r2SCAN+rVV10 run on Eu2AgAlSn2 [No. 156] (remark: the magnetic order is undecided) finished: site magnetic moment (max.) = 6.83 μB, spontaneous magnetization = 1.08 T, absolute spin polarisation at the Fermi level = 71 %, energy by which FM order is favored over the best competing order = 1 meV per magnetic atom
r2SCAN+U run on KCo2O4 [No. 82] finished: site magnetic moment (max.) = 2.87 μB, spontaneous magnetization = 0.10 T, energy by which FM order is favored over the best competing order = -452 meV per magnetic atom
DFT-r2SCAN run on WMnB [No. 83] finished: site magnetic moment (max.) = 2.60 μB, spontaneous magnetization = 0.00 T, absolute spin polarisation at the Fermi level = 0.0 %, energy by which FM order is favored over the best competing order = -32 meV per magnetic atom
DFT-r2SCAN run on FeRhIr [No. 63] finished: site magnetic moment (max.) = 3.21 μB, spontaneous magnetization = 0.00 T, absolute spin polarisation at the Fermi level = 0.0 %, energy by which FM order is favored over the best competing order = -40.6 meV per magnetic atom
DFT-PBEsol run on ScTi2H4 [No. 227] finished: site magnetic moment (max.) = 0.12 μB, spontaneous magnetization = 0.17 T, absolute spin polarisation at the Fermi level = 86 %, energy by which FM order is favored over the best competing order = 11 meV per magnetic atom
DFT-r2SCAN run on ordered Ba0.5Sr0.5RuO3 [No. 51] finished: site magnetic moment (max.) = 1.11 μB, spontaneous magnetization = 0.37 T, absolute spin polarisation at the Fermi level = 90 %, energy by which FM order is favored over the best competing order = 81 meV per magnetic atom
DFT-r2SCAN run on BaGdLuO4 [No. 63] finished: site magnetic moment (max.) = 6.83 μB, spontaneous magnetization = 0.00 T, energy by which FM order is favored over the best competing order = -2 meV per magnetic atom
DFT-PBEsol run on LiHf2Mn3P3 [No. 38] finished: site magnetic moment (max.) = 1.52 μB, spontaneous magnetization = 0.17 T, absolute spin polarisation at the Fermi level = 25 %, energy by which FM order is favored over the best competing order = -20 meV per magnetic atom
DFT-r2SCAN run on GdFeNi4Si3 [No. 123] finished: site magnetic moment (max.) = 7.11 μB, spontaneous magnetization = 1.09 T, absolute spin polarisation at the Fermi level = 5 %, energy by which FM order is favored over the best competing order = 26 meV per magnetic atom
DFT-r2SCAN run on VFe4B8 [No. 71] finished: site magnetic moment (max.) = 2.47 μB, spontaneous magnetization = 0.00 T, absolute spin polarisation at the Fermi level = 0.0 %, energy by which FM order is favored over the best competing order = -30 meV per magnetic atom
r2SCAN+rVV10 run on Han purple (BaCuSi2O6) [No. 139] finished: site magnetic moment (max.) = 0.68 μB, spontaneous magnetization = 0.00 T, energy by which FM order is favored over the best competing order = -7 meV per magnetic atom
DFT-r2SCAN run on Cs2Li2FeO4 [No. 12] finished: site magnetic moment (max.) = 2.82 μB, spontaneous magnetization = 0.00 T, energy by which FM order is favored over the best competing order = -7 meV per magnetic atom
DFT-r2SCAN run on Mn4GeSb3 [No. 194] finished: site magnetic moment (max.) = 3.80 μB, spontaneous magnetization = 1.02 T, absolute spin polarisation at the Fermi level = 14 %, energy by which FM order is favored over the best competing order = 85 meV per magnetic atom
DFT-r2SCAN run on Zr6CoTl2 [No. 189] finished: site magnetic moment (max.) = 0.14 μB, spontaneous magnetization = 0.09 T, absolute spin polarisation at the Fermi level = 1 %, energy by which FM order is favored over the best competing order = 7 meV per magnetic atom
r2SCAN+U run on AgNiCoF6 [No. 66] finished: site magnetic moment (max.) = 3.09 μB, spontaneous magnetization = 0.00 T, energy by which FM order is favored over the best competing order = -142.1 meV per magnetic atom
DFT-HSE06 run on BaOs2O6 [P-31m] finished: site magnetic moment (max.) = 1.33 μB, spontaneous magnetization = 0.00 T
DFT-r2SCAN run on Gd3Fe2Co9Ni4 [No. 191] finished: site magnetic moment (max.) = 7.29 μB, spontaneous magnetization = 0.01 T, absolute spin polarisation at the Fermi level = 66 %, energy by which FM order is favored over the best competing order = -55 meV per magnetic atom
DFT-r2SCAN run on KFeO(SO4) [No. 9] finished: site magnetic moment (max.) = 3.52 μB, spontaneous magnetization = 0.00 T, energy by which FM order is favored over the best competing order = -311.5 meV per magnetic atom
r2SCAN+rVV10 run on Eu(OH)Cl·2H2O [No. 4] (remark: the magnetic order is undecided) finished: site magnetic moment (max.) = 6.74 μB, spontaneous magnetization = 0.71 T, energy by which FM order is favored over the best competing order = 0.0 meV per magnetic atom
DFT-r2SCAN run on γ-cobalt orthosilicate finished: site magnetic moment (max.) = 2.55 μB; vs experimental value: Co2SiO4 (Pnma): ordered moment 3.87 μB (single crystal, for Co, 2.5 K, Co1 (4a) site, neutron diffraction)
DFT-r2SCAN run on LiSr2Ir3 [R-3m] finished: site magnetic moment (max.) = 0.50 μB, spontaneous magnetization = 0.13 T, absolute spin polarisation at the Fermi level = 33 %, energy by which FM order is favored over the best competing order = 0.0 meV per magnetic atom
r2SCAN+U run on MnWO3F3 [No. 1] finished: site magnetic moment (max.) = 3.27 μB, energy by which FM order is favored over the best competing order = -1.8 meV per magnetic atom
r2SCAN+U run on Li2Cr3SbO8 [No. 212] (remark: the magnetic order is undecided) finished: site magnetic moment (max.) = 2.41 μB, spontaneous magnetization = 0.24 T, energy by which FM order is favored over the best competing order = -16 meV per magnetic atom
r2SCAN+U run on RbMnF3 (rubidium manganese fluoride) [No. 194] finished: site magnetic moment (max.) = 4.23 μB, spontaneous magnetization = 0.00 T, energy by which FM order is favored over the best competing order = -26 meV per magnetic atom
r2SCAN+U run on Fe3SiO5 [No. 162] finished: site magnetic moment (max.) = 3.45 μB, spontaneous magnetization = 0.00 T, energy by which FM order is favored over the best competing order = -26 meV per magnetic atom
r2SCAN+U run on Ca2LaFe3O8 [No. 26] finished: site magnetic moment (max.) = 3.87 μB, spontaneous magnetization = 0.00 T, energy by which FM order is favored over the best competing order = -240 meV per magnetic atom
r2SCAN+U run on Li2CrCl4 [No. 64] (remark: the magnetic order is undecided) finished: site magnetic moment (max.) = 3.47 μB, spontaneous magnetization = 0.34 T, energy by which FM order is favored over the best competing order = 0.3 meV per magnetic atom
DFT-r2SCAN run on Lu3Mn3Ga2Si [P-62m] finished: site magnetic moment (max.) = 3.75 μB, spontaneous magnetization = 0.00 T, absolute spin polarisation at the Fermi level = 0.0 %, energy by which FM order is favored over the best competing order = -136 meV per magnetic atom
DFT-r2SCAN run on Mn2ScNbO6 [R3] finished: site magnetic moment (max.) = 4.09 μB, spontaneous magnetization = 0.00 T, energy by which FM order is favored over the best competing order = -47.1 meV per magnetic atom
r2SCAN+U run on Co3(BO3)2 (cobalt orthoborate) [No. 217] finished: site magnetic moment (max.) = 2.49 μB, spontaneous magnetization = 0.00 T, energy by which FM order is favored over the best competing order = -33 meV per magnetic atom
r2SCAN+U run on CaTi2O4-type iron chromite finished: site magnetic moment (max.) = 3.46 μB, spontaneous magnetization = 0.00 T, energy by which FM order is favored over the best competing order = -29 meV per magnetic atom; vs experimental value: FeCr2O4 (spinel, Fd-3m): saturation moment per atom 0.11 μB
DFT-r2SCAN run on Na2FeIO6 [No. 163] finished: site magnetic moment (max.) = 3.90 μB, spontaneous magnetization = 0.00 T, energy by which FM order is favored over the best competing order = -10 meV per magnetic atom